First-principles data

Compound, Space group, Functional, Result
Sc4Pd2PtAg intermetallic, "R-3m, rhombohedral", DFT-r2SCAN, density of states at the Fermi energy including spin-orbit interaction 0.56 per eV per atom
MnPtAu6 intermetallic, "C2/m, monoclinic", DFT-r2SCAN, density of states at the Fermi energy including spin-orbit interaction 0.35 per eV per atom
Y6SnAs2Te3, "C2/m, monoclinic", r2SCAN+rVV10, density of states at the Fermi energy including spin-orbit interaction 0.34 per eV per atom
La3RhPt2Sn3 intermetallic, "P-62m, hexagonal", DFT-r2SCAN, density of states at the Fermi energy including spin-orbit interaction 0.30 per eV per atom
Ti3Mo2Ir intermetallic, "Cmmm, orthorhombic", DFT-r2SCAN, density of states at the Fermi energy including spin-orbit interaction 0.83 per eV per atom
Zr9Ir7In14 intermetallic, "Fm-3m, cubic", DFT-r2SCAN, density of states at the Fermi energy including spin-orbit interaction 0.29 per eV per atom
TaVSn intermetallic, "Cmcm, orthorhombic", DFT-r2SCAN, density of states at the Fermi energy including spin-orbit interaction 0.57 per eV per atom
NbV4W3 intermetallic, "Pmmm, orthorhombic", DFT-r2SCAN, density of states at the Fermi energy including spin-orbit interaction 1.07 per eV per atom; cohesive energy with SOC 5.99 eV/atom
thallium silver chromium sulfide (Tl2AgCrS4), "C2/c, monoclinic", r2SCAN+rVV10, density of states at the Fermi energy including spin-orbit interaction 0.25 per eV per atom
scandium cobalt antimonide (Sc6CoSb2), "P-62m, hexagonal", DFT-r2SCAN, density of states at the Fermi energy including spin-orbit interaction 0.60 per eV per atom
PdPt2As, Cmcm, DFT-r2SCAN, density of states at the Fermi energy including spin-orbit interaction 0.34 per eV per atom
HfNi12Zn3, P4/mmm, DFT-r2SCAN, density of states at the Fermi energy including spin-orbit interaction 0.64 per eV per atom; cohesive energy with SOC 4.27 eV/atom
MgPd2Au8 intermetallic, "Immm, orthorhombic", DFT-r2SCAN, density of states at the Fermi energy including spin-orbit interaction 0.34 per eV per atom
Hf2CoB2, P4/mbm, DFT-r2SCAN, density of states at the Fermi energy including spin-orbit interaction 0.32 per eV per atom; cohesive energy with SOC 6.54 eV/atom
PuSF, P4/nmm, DFT-r2SCAN, density of states at the Fermi energy including spin-orbit interaction 0.55 per eV per atom
RhPt2Al4, R-3m, DFT-r2SCAN, density of states at the Fermi energy including spin-orbit interaction 0.13 per eV per atom; cohesive energy with SOC 5.38 eV/atom
YScTe2, R3m, r2SCAN+rVV10, density of states at the Fermi energy including spin-orbit interaction 0.38 per eV per atom
Mg14GaSn intermetallic, "P4/mmm, tetragonal", DFT-r2SCAN, density of states at the Fermi energy including spin-orbit interaction 0.34 per eV per atom
Ti3Co4Sn intermetallic, "P4/mmm, tetragonal", DFT-r2SCAN, density of states at the Fermi energy including spin-orbit interaction 0.39 per eV per atom
Cu2AuZn intermetallic, "I-4m2, tetragonal", DFT-r2SCAN, density of states at the Fermi energy including spin-orbit interaction 0.28 per eV per atom
Re4Al11, P-1, DFT-r2SCAN, density of states at the Fermi energy including spin-orbit interaction 0.27 per eV per atom
Ac2H5, I41/amd, DFT-r2SCAN, density of states at the Fermi energy including spin-orbit interaction 0.13 per eV per atom
ZrNiIr intermetallic, "Imma, orthorhombic", DFT-r2SCAN, density of states at the Fermi energy including spin-orbit interaction 1.01 per eV per atom; cohesive energy with SOC 6.19 eV/atom
lanthanum antimonide (La3Sb), "Pm-3m, cubic", r2SCAN+rVV10, density of states at the Fermi energy including spin-orbit interaction 1.11 per eV per atom
TbRe2, P63/mmc, DFT-r2SCAN, density of states at the Fermi energy including spin-orbit interaction 0.73 per eV per atom
SrHgAl, Imm2, DFT-r2SCAN, density of states at the Fermi energy including spin-orbit interaction 0.39 per eV per atom
Ru4PtGa5 intermetallic, "P4/mmm, tetragonal", DFT-r2SCAN, density of states at the Fermi energy including spin-orbit interaction 0.64 per eV per atom
La2In3Sn3 intermetallic, "Pmmm, orthorhombic", DFT-r2SCAN, density of states at the Fermi energy including spin-orbit interaction 0.49 per eV per atom
BaCuAuSn2 intermetallic, "I-4m2, tetragonal", DFT-r2SCAN, density of states at the Fermi energy including spin-orbit interaction 0.36 per eV per atom
La3Pd2Sn4 intermetallic, "C2/m, monoclinic", DFT-r2SCAN, density of states at the Fermi energy including spin-orbit interaction 0.52 per eV per atom
Ti2IrPd, P4/mmm, DFT-r2SCAN, density of states at the Fermi energy including spin-orbit interaction 0.69 per eV per atom
Tb5Tl3, P63/mcm, DFT-r2SCAN, density of states at the Fermi energy including spin-orbit interaction 1.07 per eV per atom